Simulation summary

| Formula | Theory | Remark | Thermochemical threshold energy at 0 K [eV] |
|---|---|---|---|
| gas-phase negative ion formation via e⁻ + Ti(O)H₂ → Ti(O)H⁻ + H | ωB97M-V//ωB97X-D3(BJ) | not checked against measurements | 1.52 |
| dissociation of an isolated WF₅(NH₂) molecule into WF₄(NH₂) and F⁻ upon capture of a free electron | ωB97M-V//ωB97X-D3(BJ) | not checked against measurements | 0.93 |
| e + CoOCl₂ → Cl + CoOCl+ + 2e (dissociative ionization, gas phase) | ωB97M-V//ωB97X-D3(BJ) | not checked against measurements; a ground state's spin is unsure | 12.74 |
| gas-phase dissociative ionization e⁻ + SnH3(vinyl) → SnH2(vinyl) + H⁺ + 2 e⁻ | CCSD(T)//ωB97X-D3(BJ) | not checked against measurements | 16.80 |
| gas-phase dissociative attachment (e + In(AsH₃) → AsH₃ + In⁻) | ωB97M-V//ωB97X-D3(BJ) | not checked against measurements; an atom's spin-orbit lowering may be too small | -0.27 |
| gas-phase dissociative ionization e⁻ + AlEt3 → AlEt2⁺ + C2H5 + 2 e⁻ | CCSD(T)//ωB97X-D3(BJ) | not checked against measurements | 9.36 |
| gas-phase dissociative ionization e⁻ + ScCl2(OEt) → ScCl2 + OEt⁺ (rearranged) + 2 e⁻ | B2GP-PLYP-D3(BJ)//ωB97X-D3(BJ) | not checked against measurements | 11.60 |
| gas-phase negative ion formation via e⁻ + ZrF₄(AsH₃) → ZrF₃(AsH₃)⁻ + F | B2GP-PLYP-D3(BJ)//ωB97X-D3(BJ) | not checked against measurements | 5.99 |